When the reaction Mo((CH3)3CN)2(N(CH3)2)* → Mo((CH3)3CN)2* + N(CH3)2* on Si-terminated hexagonal MoSi2(10-11) is calculated with harmonic transition-state theory on optB88-vdW//rev-vdW-DF2 (remark: the same calculation in rev-vdW-DF2 missed its lab check on barriers), the log₁₀ of the forward rate constant kf (s⁻¹) at 200 °C is 10.4, the log₁₀ of the forward rate constant kf (s⁻¹) at 300 °C is 10.9, the log₁₀ of the forward rate constant kf (s⁻¹) at 400 °C is 11.2 and the base-10 logarithm of the per-site reverse rate constant in s⁻¹ at 300 °C and unit coverages is 7.4. When the reaction Ru(C2H5)Cp(CO)2* + O* → Ru(C2H4)Cp(CO)2* + OH* on Ru(0001) is calculated with harmonic transition-state theory on optB88-vdW//rev-vdW-DF2 (remark: the same calculation in rev-vdW-DF2 missed its lab check on barriers), the 200 °C forward rate constant per site at unit coverages, log10(k/s⁻¹) is -4.2, the 300 °C forward rate constant per site at unit coverages, log10(k/s⁻¹) is -1.2, the 400 °C forward rate constant per site at unit coverages, log10(k/s⁻¹) is 0.8 and the base-10 logarithm of the per-site reverse rate constant in s⁻¹ at 300 °C and unit coverages is -8.6. We ran harmonic transition-state theory on optB88-vdW//rev-vdW-DF2 on Ta(NH3)F5(ads) → Ta(NH2)F5(ads) + H(ads) on ε-TaN(10-11) (N termination) (remark: the same calculation in rev-vdW-DF2 missed its lab check on barriers; the barrier may be far too high, as the path may not begin at the reactant's lowest pose) and found that its log₁₀ of the forward rate constant kf (s⁻¹) at 200 °C is -2.7, its log₁₀ of the forward rate constant kf (s⁻¹) at 300 °C is 0.0 and its log₁₀ of the forward rate constant kf (s⁻¹) at 400 °C is 2.0. We ran harmonic transition-state theory on rev-vdW-DF2 on the reaction C2* → 2 C* on Sc/Si-terminated ScSi(010) (axes c < a < b) (remark: this method missed its lab check on barriers) and found that its log₁₀ of the forward rate constant kf (s⁻¹) at 200 °C is -14.0, its log₁₀ of the forward rate constant kf (s⁻¹) at 300 °C is -9.3, its log₁₀ of the forward rate constant kf (s⁻¹) at 400 °C is -6.0 and its base-10 logarithm of the per-site reverse rate constant in s⁻¹ at 300 °C and unit coverages is 2.4. We ran harmonic transition-state theory on rev-vdW-DF2 on HF* → F* + H* on Si-terminated NiSi2(111) (remark: this method missed its lab check on barriers) and found that its log₁₀ of the forward rate constant kf (s⁻¹) at 200 °C is 8.0, its log₁₀ of the forward rate constant kf (s⁻¹) at 300 °C is 8.6, its log₁₀ of the forward rate constant kf (s⁻¹) at 400 °C is 9.0, its base-10 logarithm of the per-site reverse rate constant in s⁻¹ at 300 °C and unit coverages is -4.3 and its log10 γ at 300 °C, γ = reaction probability per gas-surface collision is -3.6. When the loss of one F atom from adsorbed Ti(NH)F4 to the N/Ti-terminated TiN(100) surface, leaving Ti(NH)F3* and F* is calculated with harmonic transition-state theory on r²SCAN+rVV10//rev-vdW-DF2 (remark: the same calculation in rev-vdW-DF2 missed its lab check on barriers), the log₁₀ of the forward rate constant kf (s⁻¹) at 200 °C is -1.3, the log₁₀ of the forward rate constant kf (s⁻¹) at 300 °C is 1.2, the log₁₀ of the forward rate constant kf (s⁻¹) at 400 °C is 2.9 and the base-10 logarithm of the per-site reverse rate constant in s⁻¹ at 300 °C and unit coverages is 1.4. We ran harmonic transition-state theory on RPBE//rev-vdW-DF2 on the surface reaction SiN_ads → N_ads + Si_ads on the Si termination of PtSi(011) (unit cell with b < a < c) (remark: the surface itself rearranges) and found that its log₁₀ of the forward rate constant kf (s⁻¹) at 200 °C is -2.8, its log₁₀ of the forward rate constant kf (s⁻¹) at 300 °C is -0.1, its log₁₀ of the forward rate constant kf (s⁻¹) at 400 °C is 1.8 and its base-10 logarithm of the per-site reverse rate constant in s⁻¹ at 300 °C and unit coverages is 7.7. When the reaction Rh(EtCp)(chd)* + O* → Rh(chd)* + cyclo[C(CH2CH3)(O)CHCHCHCH]* on Rh(111) (chd: 1,3-cyclohexadiene) is calculated with harmonic transition-state theory on RPBE//rev-vdW-DF2 (remark: the path may rise further; a lower path, on which other bonds change too, may exist; only an estimate, as no saddle converged), the 200 °C forward rate constant per site at unit coverages, log10(k/s⁻¹) is 2.2, the 300 °C forward rate constant per site at unit coverages, log10(k/s⁻¹) is 3.9, the 400 °C forward rate constant per site at unit coverages, log10(k/s⁻¹) is 5.2 and the base-10 logarithm of the per-site reverse rate constant in s⁻¹ at 300 °C and unit coverages is -3.1. When the step in which adsorbed CH3CH2C(O)CHCHCHCH and adsorbed O react to give adsorbed CH3CH2C(O)CCHCHCH and adsorbed OH on Co(0001) is calculated with harmonic transition-state theory on optB88-vdW//rev-vdW-DF2 (remark: the same calculation in rev-vdW-DF2 missed its lab check on barriers), the 200 °C forward rate constant per site at unit coverages, log10(k/s⁻¹) is -1.1, the 300 °C forward rate constant per site at unit coverages, log10(k/s⁻¹) is 1.4, the 400 °C forward rate constant per site at unit coverages, log10(k/s⁻¹) is 3.2 and the base-10 logarithm of the per-site reverse rate constant in s⁻¹ at 300 °C and unit coverages is 2.8. We ran harmonic transition-state theory on r²SCAN+rVV10//rev-vdW-DF2 on the reaction Ir(EtCp)(cod)* + O* → Ir(cod)* + cyclo[C(CH2CH3)(O)CHCHCHCH]* on Ir(111) precovered with 5.0 O per nm² (1.61 nm² cell, cod: 1,5-cyclooctadiene) (remark: the same calculation in rev-vdW-DF2 missed its lab check on clean surfaces' barriers; only an estimate, as no saddle converged; may be too fast, as any rise to the separated fragments isn't counted; DFT didn't follow the whole path) and found that its 200 °C forward rate constant per site at unit coverages, log10(k/s⁻¹) is -6.6, its 300 °C forward rate constant per site at unit coverages, log10(k/s⁻¹) is -3.2 and its 400 °C forward rate constant per site at unit coverages, log10(k/s⁻¹) is -0.8. When the reaction Al(CH3)3* → Al(CH3)2* + CH3* on Al/Ni-terminated NiAl(110) precovered with 4.3 CO per nm² (0.94 nm² cell) is calculated with harmonic transition-state theory on optB88-vdW//rev-vdW-DF2 (remark: the same calculation in rev-vdW-DF2 missed its lab check on clean surfaces' barriers; may be too fast, as any rise to the separated fragments isn't counted), the log₁₀ of the forward rate constant kf (s⁻¹) at 200 °C is 10.4, the log₁₀ of the forward rate constant kf (s⁻¹) at 300 °C is 10.8, the log₁₀ of the forward rate constant kf (s⁻¹) at 400 °C is 11.1 and the common logarithm of the reaction probability per surface collision from the gas phase at 300 °C, layer blocking not included is 0.0. When the reaction cyclo[CH(SiCl)CHCHCHCH]* → cyclo[CH(Si)CHCHCHCH]* + Cl* on Ni/Si-terminated NiSi(111) is calculated with harmonic transition-state theory on optB88-vdW//rev-vdW-DF2 (remark: the same calculation in rev-vdW-DF2 missed its lab check on barriers), the log₁₀ of the forward rate constant kf (s⁻¹) at 200 °C is 8.8, the log₁₀ of the forward rate constant kf (s⁻¹) at 300 °C is 9.5, the log₁₀ of the forward rate constant kf (s⁻¹) at 400 °C is 10.1 and the base-10 logarithm of the per-site reverse rate constant in s⁻¹ at 300 °C and unit coverages is 3.5. We ran harmonic transition-state theory on RPBE//rev-vdW-DF2 on *Al(C2H5)I2 → *Al(C2H5)I + *I on Al3Ti(110) (Al-terminated) and found that its log₁₀ of the forward rate constant kf (s⁻¹) at 200 °C is 12.4, its log₁₀ of the forward rate constant kf (s⁻¹) at 300 °C is 12.4, its log₁₀ of the forward rate constant kf (s⁻¹) at 400 °C is 12.4, its base-10 logarithm of the per-site reverse rate constant in s⁻¹ at 300 °C and unit coverages is 11.0 and its log10 γ at 300 °C, γ = reaction probability per gas-surface collision is 0.0. When NbBr* → Nb* + Br* on Si-terminated NbSi2(10-12) is calculated with harmonic transition-state theory on r²SCAN+rVV10//rev-vdW-DF2 (remark: the same calculation in rev-vdW-DF2 missed its lab check on barriers), the log₁₀ of the forward rate constant kf (s⁻¹) at 200 °C is 0.8, the log₁₀ of the forward rate constant kf (s⁻¹) at 300 °C is 2.8 and the log₁₀ of the forward rate constant kf (s⁻¹) at 400 °C is 4.3. We ran harmonic transition-state theory on optB88-vdW//rev-vdW-DF2 on SiHF3* → SiF3* + H* on Mo(321) (remark: the same calculation in rev-vdW-DF2 missed its lab check on barriers; the path may rise further; it probably has a faster way to split; only an estimate, as no saddle converged) and found that its log₁₀ of the forward rate constant kf (s⁻¹) at 200 °C is 10.3, its log₁₀ of the forward rate constant kf (s⁻¹) at 300 °C is 10.6, its log₁₀ of the forward rate constant kf (s⁻¹) at 400 °C is 10.8, its base-10 logarithm of the per-site reverse rate constant in s⁻¹ at 300 °C and unit coverages is -3.6 and its log10 γ at 300 °C, γ = reaction probability per gas-surface collision is -1.4. We ran harmonic transition-state theory on r²SCAN+rVV10//rev-vdW-DF2 on the reaction COOH* → CO* + OH* on Al/Sc-terminated Al3Sc(111) (remark: the same calculation in rev-vdW-DF2 missed its lab check on barriers) and found that its log₁₀ of the forward rate constant kf (s⁻¹) at 200 °C is 8.0, its log₁₀ of the forward rate constant kf (s⁻¹) at 300 °C is 9.2, its log₁₀ of the forward rate constant kf (s⁻¹) at 400 °C is 10.0 and its base-10 logarithm of the per-site reverse rate constant in s⁻¹ at 300 °C and unit coverages is -1.8. We ran harmonic transition-state theory on rev-vdW-DF2 on Ta(CH3)3Cl2(ads) → Ta(CH3)2Cl2(ads) + CH3(ads) on TaSi2(10-12) with Si termination (remark: this method missed its lab check on barriers) and found that its log₁₀ of the forward rate constant kf (s⁻¹) at 200 °C is 10.2, its log₁₀ of the forward rate constant kf (s⁻¹) at 300 °C is 10.8, its log₁₀ of the forward rate constant kf (s⁻¹) at 400 °C is 11.2 and its log10 γ at 300 °C, γ = reaction probability per gas-surface collision is -0.6. We ran harmonic transition-state theory on rev-vdW-DF2 on the reaction CH3CH* → CH2CH* + H* on Si-terminated IrSi(011) (axes b < a < c) (remark: this method missed its lab check on barriers) and found that its log₁₀ of the forward rate constant kf (s⁻¹) at 200 °C is 3.4, its log₁₀ of the forward rate constant kf (s⁻¹) at 300 °C is 5.1, its log₁₀ of the forward rate constant kf (s⁻¹) at 400 °C is 6.3 and its base-10 logarithm of the per-site reverse rate constant in s⁻¹ at 300 °C and unit coverages is 5.4. When the loss of one H atom from adsorbed SiH2Cl2 to the Si/Ti-terminated Ti5Si3(0001) surface, leaving SiHCl2* and H* is calculated with harmonic transition-state theory on RPBE//rev-vdW-DF2 (remark: its magnetic state may differ from rev-vdW-DF2's; the program warned about an electronic state; the saddle has no imaginary mode on a rigid slab; it probably has a faster way to split), the log₁₀ of the forward rate constant kf (s⁻¹) at 200 °C is 8.5, the log₁₀ of the forward rate constant kf (s⁻¹) at 300 °C is 9.3 and the log₁₀ of the forward rate constant kf (s⁻¹) at 400 °C is 9.8. When the reaction Al(CH3)ClI* → Al(CH3)I* + Cl* on Al-terminated Al3Ta(110) is calculated with harmonic transition-state theory on RPBE//rev-vdW-DF2 (remark: no saddle was found on the path), the log₁₀ of the forward rate constant kf (s⁻¹) at 200 °C is 9.9, the log₁₀ of the forward rate constant kf (s⁻¹) at 300 °C is 10.6, the log₁₀ of the forward rate constant kf (s⁻¹) at 400 °C is 11.1 and the log10 γ at 300 °C, γ = reaction probability per gas-surface collision is 0.0. We ran harmonic transition-state theory on RPBE//rev-vdW-DF2 on O–Si bond scission of SiO* to O* + Si* over the Al/Co termination of CoAl(110) and found that its log₁₀ of the forward rate constant kf (s⁻¹) at 200 °C is 8.4, its log₁₀ of the forward rate constant kf (s⁻¹) at 300 °C is 9.1, its log₁₀ of the forward rate constant kf (s⁻¹) at 400 °C is 9.7, its base-10 logarithm of the per-site reverse rate constant in s⁻¹ at 300 °C and unit coverages is 9.2 and its log10 γ at 300 °C, γ = reaction probability per gas-surface collision is 0.0. We ran harmonic transition-state theory on optB88-vdW//rev-vdW-DF2 on bond scission in SiH3I* yielding SiH3* + I* on Si-terminated TiSi(210) (axes chosen so that b < c < a) (remark: the same calculation in rev-vdW-DF2 missed its lab check on barriers; it probably has a faster way to split) and found that its log₁₀ of the forward rate constant kf (s⁻¹) at 200 °C is 12.4, its log₁₀ of the forward rate constant kf (s⁻¹) at 300 °C is 12.4, its log₁₀ of the forward rate constant kf (s⁻¹) at 400 °C is 12.4, its base-10 logarithm of the per-site reverse rate constant in s⁻¹ at 300 °C and unit coverages is 11.3 and its log10 γ at 300 °C, γ = reaction probability per gas-surface collision is 0.0. We ran harmonic transition-state theory on rev-vdW-DF2 on the formation of MoOCl3* and HCl* from MoOCl4* and H* on the (001) facet of β-Mo2N terminated by both molybdenum and nitrogen (remark: this method missed its lab check on barriers; probably too high; only an estimate, as no saddle converged) and found that its 200 °C forward rate constant per site at unit coverages, log10(k/s⁻¹) is 1.1, its 300 °C forward rate constant per site at unit coverages, log10(k/s⁻¹) is 3.5, its 400 °C forward rate constant per site at unit coverages, log10(k/s⁻¹) is 5.2 and its base-10 logarithm of the per-site reverse rate constant in s⁻¹ at 300 °C and unit coverages is 11.6. When the reaction TiCpCl3* + H* → TiCl3* + CpH* on Si-terminated C54-TiSi2(111) is calculated with harmonic transition-state theory on r²SCAN+rVV10//rev-vdW-DF2 (remark: the same calculation in rev-vdW-DF2 missed its lab check on barriers; the path may rise further; only an estimate, as no saddle converged), the 200 °C forward rate constant per site at unit coverages, log10(k/s⁻¹) is -10.3, the 300 °C forward rate constant per site at unit coverages, log10(k/s⁻¹) is -6.3, the 400 °C forward rate constant per site at unit coverages, log10(k/s⁻¹) is -3.5 and the base-10 logarithm of the per-site reverse rate constant in s⁻¹ at 300 °C and unit coverages is -1.5. When NHN* → NH* + N* on W(110) is calculated with harmonic transition-state theory on RPBE//rev-vdW-DF2, the log₁₀ of the forward rate constant kf (s⁻¹) at 200 °C is 11.7, the log₁₀ of the forward rate constant kf (s⁻¹) at 300 °C is 12.0, the log₁₀ of the forward rate constant kf (s⁻¹) at 400 °C is 12.2 and the base-10 logarithm of the per-site reverse rate constant in s⁻¹ at 300 °C and unit coverages is -8.5. When CH2C* dissociation into CH2* and C* on the Hf/N-terminated HfN(100) surface is calculated with harmonic transition-state theory on rev-vdW-DF2 (remark: this method missed its lab check on barriers; the program warned about an electronic state; the barrier may be too low, as DFT didn't follow the whole path), the log₁₀ of the forward rate constant kf (s⁻¹) at 200 °C is -3.7, the log₁₀ of the forward rate constant kf (s⁻¹) at 300 °C is -0.8, the log₁₀ of the forward rate constant kf (s⁻¹) at 400 °C is 1.2 and the base-10 logarithm of the per-site reverse rate constant in s⁻¹ at 300 °C and unit coverages is 4.9. When the reaction MoCl2* + H* → MoCl* + HCl* on Si-terminated Mo5Si3(110) is calculated with harmonic transition-state theory on r²SCAN+rVV10//rev-vdW-DF2 (remark: the same calculation in rev-vdW-DF2 missed its lab check on barriers; only an estimate, as no saddle converged), the 200 °C forward rate constant per site at unit coverages, log10(k/s⁻¹) is -9.7, the 300 °C forward rate constant per site at unit coverages, log10(k/s⁻¹) is -5.2, the 400 °C forward rate constant per site at unit coverages, log10(k/s⁻¹) is -2.1 and the base-10 logarithm of the per-site reverse rate constant in s⁻¹ at 300 °C and unit coverages is 12.7. When the surface reaction [Al(N(CH3)2)Br]_ad → [Al(N(CH3)2)]_ad + Br_ad on γ-TiAl(110) terminated by Al is calculated with harmonic transition-state theory on optB88-vdW//rev-vdW-DF2 (remark: the same calculation in rev-vdW-DF2 missed its lab check on barriers), the log₁₀ of the forward rate constant kf (s⁻¹) at 200 °C is 4.7, the log₁₀ of the forward rate constant kf (s⁻¹) at 300 °C is 6.0, the log₁₀ of the forward rate constant kf (s⁻¹) at 400 °C is 7.0 and the base-10 logarithm of the per-site reverse rate constant in s⁻¹ at 300 °C and unit coverages is 12.8. We ran harmonic transition-state theory on rev-vdW-DF2 on BH2* → BH* + H* on Ni(111) (remark: this method missed its lab check on barriers) and found that its log₁₀ of the forward rate constant kf (s⁻¹) at 200 °C is 12.4, its log₁₀ of the forward rate constant kf (s⁻¹) at 300 °C is 12.6, its log₁₀ of the forward rate constant kf (s⁻¹) at 400 °C is 12.7 and its base-10 logarithm of the per-site reverse rate constant in s⁻¹ at 300 °C and unit coverages is 10.5. We ran harmonic transition-state theory on rev-vdW-DF2 on the reaction cyclo[C(CC)CCHCHCH]* → cyclo[CCCHCHCH]* + C2* on Al/Ir-terminated IrAl(110) (remark: this method missed its lab check on barriers; a much lower path may exist) and found that its log₁₀ of the forward rate constant kf (s⁻¹) at 200 °C is -4.1, its log₁₀ of the forward rate constant kf (s⁻¹) at 300 °C is -1.0, its log₁₀ of the forward rate constant kf (s⁻¹) at 400 °C is 1.1 and its base-10 logarithm of the per-site reverse rate constant in s⁻¹ at 300 °C and unit coverages is 1.0. When the reaction SiH2Cl2* → SiHCl2* + H* on Si-terminated CoSi2(111) is calculated with harmonic transition-state theory on RPBE//rev-vdW-DF2 (remark: the saddle is mainly another motion than the bond's breaking; the reactant is unbound in this method, so this means little), the log₁₀ of the forward rate constant kf (s⁻¹) at 200 °C is 8.7, the log₁₀ of the forward rate constant kf (s⁻¹) at 300 °C is 9.3 and the log₁₀ of the forward rate constant kf (s⁻¹) at 400 °C is 9.7.